First-principles data

compound, symmetry, theory, energy relative to competing phases [meV atom⁻¹]
Li2TiO3 (lithium metatitanate), C2/c, r2SCAN, 6
CoF4 (cobalt(IV) fluoride), Fdd2, r2SCAN+U, 57
TlAlCrF7, Cmcm, r2SCAN+rVV10, 27
Pd3As5Br21, P-1, r2SCAN+rVV10, 23
Rb2KAuSe2, R3m, r2SCAN+rVV10, 14
Li2YAgP2, P3m1, r2SCAN+rVV10, 29
Li2FeO3, Cc, r2SCAN+U, 3
Rb6(O2)Br4, C2/c, r2SCAN+rVV10, 14